ωB97X-D3(BJ) run on reactant-side complex (gas-phase protolysis, SiBr3OH + H2O → SiBr2(OH)2 + HBr), in the singlet electronic state finished: Si–Br distance (bond broken in the reaction) = 2.20 Å, Si-Br MBO (bond broken on reaction) = 1.17, H–O distance (bond broken in the reaction) = 0.97 Å, H-O MBO (bond broken on reaction) = 0.98, Si-O bond distance (bond that forms during the reaction) = 3.39 Å, silicon-oxygen bond order from Mayer analysis for the bond that the reaction forms = 0.05